When silicon disulfide (space group P4_2/nmc) is calculated with HSE06+D3, the computed band gap Eg is 2.51 eV.
When Fe2Co2Ge (space group R-3m) is calculated with DFT-r2SCAN, the bulk elastic modulus is 183 GPa.
When post-perovskite magnesium metasilicate is calculated with py-sc-fermi, on r2SCAN's energies with HSE06's band edges (remark: or less), the common logarithm of the number of conduction electrons per cubic centimetre at 300 K is 0.00.
We ran DFT-r2SCAN on Ge5Mn12 (space group R32) and found that its calculated density is 6.67 g/cc, its decomposition energy ΔEd (compound minus competing phases) is 26 meV per atom, its cohesive energy per atom is 3.56 eV atom⁻¹ and its DOS at the Fermi level is 0.40 per eV per atom.
We ran DFT-r2SCAN on the (101) facet of As8LiO32Sr3Zr4 (space group P1) and found that its E_surf is 0.49 J m-2.
We ran DFT-r2SCAN on interstitial F in La4Ni3Rh (space group Pmm2) and found that its binding energy of an extra fluorine atom to the host lattice is 4.89 eV, its volume occupied by a single inserted F atom is 17.5 Å³ and its change in total magnetic moment of the cell on adding one F atom is 0.00 μB.
When the point defect Va_Se^{×} in kesterite copper zinc silicon selenide (in the selenium-rich limit) is calculated with r2SCAN+rVV10, the formation energy E_f is 2.91 eV.
When the (331) facet of half-Heusler RhSbZr is calculated with r2SCAN+rVV10 (remark: may be polar), the E_surf is 2.12 J m-2.